* SrAuP in P-6m2: PET-OMat-S (machine-learned potential) volume per atom 23.8 Å³ per atom
* PrAlH6 (11-20) in R-3m, 15.7 Å thick film: hybrid DFT (HSE06) electron affinity χ 3.10 eV
* IrAgCu6 in P4/mmm, Cd on the Ag site (Cd(Ag)), 1/4 substitution: DFT (r2SCAN) D(E) averaged from about 0.4 eV below to about 0.4 eV above EF 0.523 states/eV per atom
* HfPdSb in P-62m: N12 volume per atom 18.8 Å³ per atom
* H3OBr in R3m, 2D slab, 2 layers thick: r2SCAN+D3(BJ) electron effective mass 0.47 m0
* Ca3Pt8In in R3m: BEEF-vdW D(E) averaged from about 0.4 eV below to about 0.4 eV above EF 0.467 states/eV per atom
* La2ZnVO6 (11-20) in R-3, 5.6 Å thick film: DFT (r2SCAN) surface energy γ 0.89 J m-2
* LaGeI in P-3m1, 2D slab, 2 layers thick: DFT-LDA (remark: doubtful) D(E) averaged from about 0.2 eV below to about 0.2 eV above EF 0.298 states/eV per atom
* Rb2SrCaAs2 in P-4m2, neutral Rb antisite on the Sr site (Rb(Sr)), supercell of 24 atoms: MVS theoretical largest eigenvalue gap in the neighborhood of the Fermi level 1.898 eV, theoretical ε(lowest unoccupied) − ε(highest occupied) 0.000 eV
* ZrTi2Nb2N5 in I4mm, As on the N site (As(N)) (next to 5 Ti and 1 Zr), 1/25 substitution: DFT (r2SCAN) substitution energy E_sub 3.92 eV
* Y4Ga2N in I4/mmm: DFT-LDA (remark: doubtful: it includes the strain energy of another functional's geometry) ΔEf -0.96 eV/atom
* Y3Sn7 in Cmmm, (100) surface, 8.7 Å film: r2SCAN+SOC D(E) averaged from about 0.2 eV below to about 0.2 eV above EF 0.335 states/eV per atom
* Si2GeO6 in C2: rigid-ion Morse (force field) θD^el 443.1 K
* SrPb2Se3 in Immm: DFT (PBEsol) ΔEf -1.04 eV/atom
* Sc4AuAg2In in R-3m, neutral Au vacancy (V(Au)), supercell of 32 atoms: HSEsol D(E) averaged from about 0.4 eV below to about 0.4 eV above EF 0.569 states/eV per atom
* MgV2P2O10 in C2/m, neutral P self-interstitial (P(i)), supercell of 30 atoms: hybrid DFT (HSE06) theoretical ε(lowest unoccupied) − ε(highest occupied) 0.000 eV, total spin moment per cell 7 μB, largest local spin magnetic moment μ_spin 1.965 μB
* Y3CuZn2 in P4/mmm: PET-OMAD-S (machine-learned potential) volume per atom 21.3 Å³ per atom
* Cd7ZnS6Se2 in P3m1: DD-PBE0 theoretical largest eigenvalue gap in the neighborhood of the Fermi level 1.958 eV, theoretical ε(lowest unoccupied) − ε(highest occupied) 1.958 eV
* CsCl-type CaPd (110) in Pm-3m, 14.7 Å thick film: hybrid DFT (HSE06) D(E) averaged from about 0.2 eV below to about 0.2 eV above EF 0.305 states/eV per atom
* PdNi2Sn in P4/mmm: DFT (PBEsol) elastic tensor component C33 249.0 GPa, elastic tensor component C44 103.3 GPa, Hill-averaged Poisson ratio 0.313
* Ag4SiO4 in P42/n, Cr on the Si site (Cr(Si)), 1/4 substitution: DFT (r2SCAN) (remark: doubtful) substitution energy E_sub 2.95 eV
* TaNbPd6 in P-6m2: DFT (PBEsol) D(E) averaged from about 0.4 eV below to about 0.4 eV above EF 0.510 states/eV per atom, shear modulus (VRH average) 95.98 GPa, Young's modulus (Voigt–Reuss–Hill average) 252.9 GPa, maximum zone-centre phonon frequency ω_max of the modelled cell 238.2 cm⁻¹, ΔH_mix relative to NbPd3 (P63/mmc) and TaPd3 (P63/mmc) -0.821 meV per atom, Hill-averaged Poisson ratio 0.318
* InSe3 in P1, Bi on the Se site (Bi(Se)) (site 6 of 6), dopant: Bi, 2.78%: SCAN0 theoretical largest eigenvalue gap in the neighborhood of the Fermi level 1.854 eV, theoretical ε(lowest unoccupied) − ε(highest occupied) 1.854 eV, total spin moment per cell 1 μB, largest local spin magnetic moment μ_spin 0.378 μB
* TaW2 in I4/mmm, Mo on the W site (Mo(W)), 1/18 substitution: DFT (PBEsol) substitution energy E_sub -0.10 eV